Calculated properties

compound	space group	functional	remark	enthalpy of mixing ΔH_mix from the P4/mmm end members Sc2AsSb and Sc2PSb [meV atom⁻¹]
ordered ScAs0.25P0.25Sb0.5	No. 123	MACE-MPA-0 (machine-learned potential)	-	2.140
ordered ScAs0.375P0.125Sb0.5	No. 139	mBEEF	doubtful: it includes the strain energy of another functional's geometry	-2.387